First-principles data

formula & symmetry & functional & volume [A^3/atom] \\
\hline
Hg₂Zn₂SSe₃ & R3m & DFT (PBEsol) & 24.6 \\
BeZn₃Se₄ & Pm & PET-OMat-S (machine-learned potential) & 22.0 \\
Ni₂AuCd & P4/mmm & DFT (r2SCAN) & 14.2 \\
Sr₂PdO₄ & Cmmm & vdW-DF3-opt1 & 16.6 \\